First-principles data

Within ωB97X-D3(BJ), gaseous IrF(CO)3⁺ (doublet, cation of: tricarbonylfluoroiridium) is found to have a max. bond angle C-Ir-F of 171 °.